Q: What does HSE06 hybrid DFT give for the Nb₃MoCN₂ (100) surface (Immm) (6.5-Å-thick slab)?
A: The work function φ is 3.32 eV.

Task: estimate the r2SCAN meta-GGA result for Ti4Mn16AlGa3 (P-43m) (remark: doubtful: the cells may be in different spin or electronic states, so their differences needn't come from the stated change).
Answer: D(E) averaged from about 0.4 eV below to about 0.4 eV above EF 0.997 states/eV per atom

Task: estimate the r2SCAN meta-GGA result for Sn2GeSi3N8 (Cc).
Answer: V/N 12.7 Å3/atom

Q: What does HISS give for the Sc₃Pt₃CuGe₂ (101̄0) surface (P6̄2m) (22.7-Å-thick slab)?
A: The calculated bandgap is 0.00 eV.

Q: What does r2SCAN meta-GGA give for the ZnSnSbBi (112̄0) surface (R3m) (4.5-Å-thick slab)?
A: The electron affinity is 4.14 eV.

Task: estimate the DFT (PBEsol) result for ZrNi₆Ge₆ (P3̄1m).
Answer: D(E) averaged from about 0.4 eV below to about 0.4 eV above EF 0.626 states/eV per atom

Q: What does HSEsol give for the CsCNSe (100) surface (Pnma) (8.1-Å-thick slab)?
A: The calculated minimum direct band gap is 4.709 eV.

Task: estimate the MACE-MPA-0+D3(BJ) (machine-learned potential) result for RuAl₂ (I4/mmm).
Answer: formation energy -0.73 eV atom⁻¹